- δ-tungsten carbide, N substituting for C (N_C), 1 in 18: DFT (PBE) density of electronic states g(E) within roughly 0.4 eV on either side of the Fermi level 0.114 states/eV per atom